Calculated properties

[DFT-HSE06] Al-doped HfO2/SiO2 dielectric stack on the (001) surface of silicon, O atom (bonded to 2 Si at 1.64 to 1.65 Å with an angle of 144°; 1.6 Å from the defect's centre; at the Si/SiO2 interface at the channel's lower face) at a Si dangling bond (backed by two Si and one O) (charge 0; spin moment 1 μB; 0.5 Å into the Si from the Si/SiO2 interface at the channel's lower face) in a stack (remark: one small model of the interface): intrinsic-atomic-orbital (IAO) charge of O (ground state) = -0.88 e